- the aqueous cleavage of the Hf-O bond of HfF3-OHf(OH)3 (a cluster model of HfO2) by HF2⁻, 3 further explicit waters, etchant at 1 mol/L, a path on which the metal first binds the new group: r²SCAN-D4/SMD//B3LYP-D4 (remark: this method missed its lab check; includes the metal's uptake of water; the metal may hold too few waters; forms with a further bridge, which can be much lower, were left out) Gibbs free energy of association of the separated reactants into the reactant complex at 25 °C -107.5 kJ/mol, Gibbs energy of activation for TS1 measured from the separated reactants (Hf-F formation and H transfer, 25 °C) -81.9 kJ/mol, G(first intermediate) − G(separated reactants) at 25 °C (intermediate with the bond intact and a new non-water group on the metal) -176.9 kJ/mol, relative Gibbs energy of TS2 (Hf-F formation and H transfer, 25 °C, separated reactants = 0) -137.3 kJ/mol, free energy of intermediate 2, with the bond unbroken and a new non-aqua ligand on the metal centre, relative to the isolated reactants at 25 °C -201.0 kJ/mol, Gibbs free energy of TS3 (Hf-O bond cleavage) relative to the separated reactants at 25 °C -147.0 kJ/mol
- the gas-phase protolysis Ni(acac)2 + HI → Ni(acac)I + Hacac, Hacac: acetylacetone (enol), acac: acetylacetonate: r²SCAN-D4//ωB97X-D3(BJ) (remark: the same calculation in ωB97M-V missed its lab check on transition metals' reaction enthalpies; a ground state's spin is unsure) reaction enthalpy ΔH_r (298 K) 5.9 kJ/mol
- 2×1-reconstructed Si(100) surface with each dimer atom capped by a single hydrogen atom, reaction Si-H* + Zr(NEtMe)4 → Si-Zr(NEtMe)3* + HNEtMe (ligand exchange on a hydrogen-ended surface), 1.18 nm² cell: r²SCAN+rVV10 (remark: crowded by its periodic images; the saddle covers only part of the step) Δμ_z per cell at the TS relative to the surface before reaction (z along the outward normal) 0.91 e Å, net charge on the reacting Si atom from Hirshfeld population analysis of the transition state -0.03 e, net charge on the reacting H atom from Hirshfeld population analysis of the transition state -0.01 e, net charge on the reacting Zr atom from Hirshfeld population analysis of the transition state 0.92 e, net charge on the reacting N atom from Hirshfeld population analysis of the transition state -0.19 e
- a-InZnO (In:Zn = 1:5), 12 O atoms (those within 4 Å of the defect) at interstitial H (charge -1; as H on metal; nearest metals Zn at 1.7 Å, Zn at 1.8 Å, Zn at 2.2 Å, Zn at 2.7 Å and Zn at 2.7 Å): r2SCAN meta-GGA (remark: not checked against measurements; a learned potential made the glass; usually not the lowest form at this charge; without the cell's charged background, about 0.2 eV higher per unit of positive charge) site-averaged initial-state O 1s CLBE shift relative to the same sites without the defect -0.21 eV
- HF(aq) with H₃O⁺(aq) cleaving the Si-Si bond of SiH(OH)-Si on an edge of a ten-atom silicon cluster capped with H modelling a (100) surface, 3 further explicit waters, etchant at 1 mol/L, its parts already together, associative path: PBE0-D3(BJ)/SMD//B3LYP-D4 (remark: this method missed its lab check) Gibbs free energy barrier at 25 °C (largest rise from the reactants or any preceding minimum) 102.7 kJ/mol, log10 k (Eyring, per bond, k in s⁻¹, 25 °C, 1 M preassociated etchant) -5.2
- gaseous GeCl3(dmp), name: trichloro(3-dimethylaminopropyl)germane: G0W0@ωB97X-D3(BJ)//ωB97X-D3(BJ) vertical ionization energy from occupied level 7 (counted from the HOMO, degenerate levels as one) 13.4 eV, vertical ionization energy from occupied level 8 (counted from the HOMO, degenerate levels as one) 13.6 eV, vertical ionization energy from occupied level 9 (counted from the HOMO, degenerate levels as one) 14.2 eV, vertical ionization energy from occupied level 10 (counted from the HOMO, degenerate levels as one) 14.3 eV, vertical ionization energy from occupied level 11 (counted from the HOMO, degenerate levels as one) 15.0 eV, vertical ionization energy from occupied level 12 (counted from the HOMO, degenerate levels as one) 15.5 eV
- α-quartz SiO2(10-10) with 7.6 vicinal silanols per nm², after adsorbing 4.6 HF per nm², 1.31 nm² cell: r²SCAN+rVV10 total number of ruptured back bonds in the cell 0
- a-InGaO (In:Ga = 1:1), In atom (bonded to 6 O at 2.05 to 2.43 Å), defect-free, quenched sample 5: r2SCAN meta-GGA (remark: such values missed their lab check, which had only other elements; a learned potential made the glass) ¹¹⁵In quadrupolar coupling constant C_Q -284 MHz, electric-field-gradient (EFG) asymmetry η 0.86
- non-crystalline HfO₂ on top of a single WS₂ monolayer, Hf atom (bonded to 5 O at 1.99 to 2.18 Å and 1 Hf at 3.56 Å; 2.0 Å from the defect's centre; 5.1 Å into the amorphous HfO2 from the interface) at an O vacancy (charge +1; spin moment 1 μB; 3.2 Å into the amorphous HfO2 from the interface) in a stack: HSE06 ΔSCF on HSE06+D3(BJ) geometries (remark: atoms' shifts narrowly missed their lab check; one small model of the interface; the mean of any spin-split line; the frozen core made Hf's shifts 21% too large in test molecules) Hf 4f XPS peak shift toward higher binding energy from the average position inside the amorphous HfO₂ before the defect is introduced 0.08 eV
- wurtzite AlN (P63mc), Mg on Al's site next to S on N's site, charge +1, spin 1/2, about Cs symmetry, nucleus: Al with 4 N at 1.86 to 1.96 Å, 1.96 Å from the atom with the most spin: PBEsol on HSE06 geometries (remark: the isotropic part lacks core polarization) ²⁷Al isotropic hyperfine coupling constant -16.8 MHz, ²⁷Al dipolar hyperfine coupling b (A_∥ = a_iso + 2b) 1.60 MHz
- Ga₂O₃ with an amorphous structure, O atom (bonded to 3 Ga; 2.52 Å from the defect) at an O vacancy holding one H (charge -1; as H on metal; the missing O was bonded to 3 Ga; nearest metals Ga at 1.7 Å, Ga at 1.7 Å, Ga at 2.0 Å, Ga at 3.3 Å and Ga at 3.3 Å): LAK on r²SCAN geometries (remark: such values missed their lab check; a learned potential made the glass; metals trap two of the electrons) ¹⁷O quadrupole coupling constant (C_Q) 4.48 MHz
- 4H-SiC (P63mc), Ti on C's site, 4H polytype, hexagonal (h) C site, charge +1, 1 unpaired electron, Ti relaxed off the site, like an interstitial beside a vacancy, no free-carrier scattering, 1e20 defects/cm³: HSE06 (partly with r²SCAN force constants) + T-matrix and Boltzmann transport (remark: the same calculation in r2SCAN missed its lab check on dopants that give free carriers; the defect's scattering is probably a little low; leaves out scattering by the defect's spin or reorientation; from a small supercell, whose images affect the defect strongly) average inverse phonon lifetime due to defects at 2 THz 0.56 ns⁻¹, average inverse phonon lifetime due to defects at 3 THz 3.6 ns⁻¹, average inverse phonon lifetime due to defects at 4 THz 20 ns⁻¹, average inverse phonon lifetime due to defects at 6 THz 130 ns⁻¹, average inverse phonon lifetime due to defects at 8 THz 230 ns⁻¹, average inverse phonon lifetime due to defects at 12 THz 190 ns⁻¹
- a free-standing (0001) film of 6 cation layers cut from wurtzite (P63mc) GaN, 2×2 cell, with 1 × (F⁻ added on the positive face and H⁺ added on the negative face) per 35 Å² cell: LDA on r²SCAN+rVV10 geometries (remark: not checked against measurements; the relaxation didn't fully converge; unsure, as the film's gap is nearly or fully closed in r2SCAN+rVV10; without spin, though a triplet is lower in r2SCAN+rVV10; includes the effect of the field from its faces' net charge; it may have no barrier to the lower form; only metastable) surface excess energy per unit area relative to the parent crystal and gaseous HF at 0 K, averaged over both sides 2.030 J/m2, ΔE vs. bulk WZ (P63mc) + free HF at 0 K 371.0 meV per cation, reaction energy relative to the bare film per pair of charges added to the surfaces, with uptake of HF (negative if favorable) -5.229 eV
- a-InGaO (In:Ga = 1:2), Ga atom (bonded to 4 O; 3.34 Å from the defect) at an O vacancy with two H 3.5 and 4.1 Å away (charge 0; as two H on metals; the missing O was bonded to 1 In and 2 Ga; the metals nearest to the vacant site are Ga at 2.0 Å, In at 2.0 Å, Ga at 2.3 Å, In at 3.0 Å and In at 3.5 Å): HSE06 on r²SCAN geometries (remark: such values missed their lab check; a learned potential made the glass) NQCC C_Q for Ga-71 -13.8 MHz
- zircon-type hafnium(IV) silicate, Si-vacancy pair (Si(Hf)–V(Hf)), charge -4, C2 symmetry, local vibrational mode: the 2nd highest of 3 found about its light atoms, in a phonon gap: r2SCAN meta-GGA (remark: its lab check passed, but had no case like this) harmonic vibrational wavenumber 758 cm⁻¹, harmonic frequency with the defect's ²⁸Si replaced by ³⁰Si 751 cm⁻¹
- dissociation of adsorbed SiBr₂N(CH₃)₂ to adsorbed N(CH₃)₂ and SiBr₂ on Sc/Si-terminated ScSi(010) (c < a < b setting): RPBE//rev-vdW-DF2 (remark: not checked against measurements) surface reaction energy ΔE, each adsorbate in its own cell -0.75 eV